Simulation summary

At the PBE level, a two-dimensional crystal of WMoSe₄ (+1.5% uniaxial strain along a shortest lattice vector) shows a VBM depth below vacuum of 5.23 eV. At the r2SCAN level, a two-dimensional crystal of Bi₃AsSe₆ (+2.4% uniaxial strain along a shortest lattice vector) (remark: doubtful) shows a VBM depth below vacuum of 6.14 eV. At the TPSS level, a sheet of InNbN2Br2 (remark: doubtful) shows a VBM depth below vacuum of 5.97 eV. According to rSCAN, a sheet of H3OF has a VBM depth below vacuum of 9.36 eV. At the HSE06+D3(BJ) level, a two-dimensional crystal of LiCuBr₂ (-1% uniaxial strain in its plane, at right angles to a shortest lattice vector) (remark: doubtful: the reference from which the result counts may be unsound) shows a VBM depth below vacuum of 6.76 eV. At the PBE level, a two-dimensional crystal of Ga₃TeSeS (+0.75% biaxial strain in its plane) shows a VBM depth below vacuum of 5.38 eV. At the RPBE level, a sheet of GeSb2Se2Te2 (remark: doubtful) shows a VBM depth below vacuum of 5.58 eV. According to HSE06, a sheet of BiSbSe3 (remark: doubtful) has a VBM depth below vacuum of 6.17 eV. According to LAK, a sheet of BiSbCl6 has a VBM depth below vacuum of 7.36 eV. According to HSE06, a two-dimensional crystal of ZrSSe (+1% biaxial strain in its plane) (remark: doubtful) has a VBM depth below vacuum of 6.40 eV. At the HSE06 level, a sheet of MoTe2 (+3% biaxial strain in its plane) shows a VBM depth below vacuum of 5.38 eV. At the rev-vdW-DF2 level, a two-dimensional crystal of SnGeS₂ shows a VBM depth below vacuum of 5.02 eV. According to HSE06@PBE, a two-dimensional crystal of molybdenum disulphide (MoS₂) (+2.4% biaxial strain in its plane) has a VBM depth below vacuum of 5.96 eV. At the HSE06 level, a two-dimensional crystal of ZrSeTe (remark: doubtful) shows a VBM depth below vacuum of 6.09 eV. At the PBE level, a two-dimensional crystal of Zr₂S₂SeTe (+3% biaxial strain in its plane) (remark: doubtful) shows a VBM depth below vacuum of 5.29 eV. According to r2SCAN, a sheet of GeTe (-1% biaxial strain in its plane) has a VBM depth below vacuum of 4.17 eV. According to PBE, a two-dimensional crystal of chromium(III) iodide (CrI₃) has a VBM depth below vacuum of 5.44 eV. At the optB88-vdW level, a sheet of SnPtS4 shows a VBM depth below vacuum of 6.16 eV. At the HSE06@PBE level, a two-dimensional crystal of Bi₅SbSeTe₈ (-1% biaxial strain in its plane) shows a VBM depth below vacuum of 5.46 eV. At the HSE06 level, a sheet of MoWS4 (+1.5% biaxial strain in its plane) shows a VBM depth below vacuum of 6.22 eV. According to revPBE, a sheet of CrFeBr6 (-1.6% biaxial strain in its plane) (remark: not the ground state) has a VBM depth below vacuum of 6.17 eV. At the r2SCAN+SOC level, a two-dimensional crystal of HfTe₂I₂ shows a VBM depth below vacuum of 5.34 eV. According to PBE+D3(BJ), a two-dimensional crystal of Ga₂SeS (+1.5% biaxial strain in its plane) (remark: doubtful) has a VBM depth below vacuum of 5.80 eV. At the HSE06 level, a sheet of MgAl2H8 (+1% biaxial strain in its plane) shows a VBM depth below vacuum of 8.68 eV. At the PBE level, a two-dimensional crystal of SnGeSe₄ (+1.2% biaxial strain in its plane) shows a VBM depth below vacuum of 5.93 eV. According to HSE06@PBE, a two-dimensional crystal of MoSSe (-0.75% uniaxial strain in its plane, at right angles to a shortest lattice vector) (remark: doubtful) has a VBM depth below vacuum of 6.17 eV. At the PBE level, a sheet of InCl (on the lattice of InBr) shows a VBM depth below vacuum of 5.48 eV. According to r2SCAN, a sheet of W2Se3S (remark: doubtful) has a VBM depth below vacuum of 5.31 eV. At the PBE level, a sheet of HfZrS4 shows a VBM depth below vacuum of 6.58 eV. According to PBEsol, a two-dimensional crystal of BaSiCS (remark: doubtful) has a VBM depth below vacuum of 5.02 eV. At the WC level, a two-dimensional crystal of GeSSe (remark: doubtful) shows a VBM depth below vacuum of 6.29 eV. According to HSE06@PBE, a sheet of Tl2O (-3% biaxial strain in its plane) has a VBM depth below vacuum of 5.33 eV.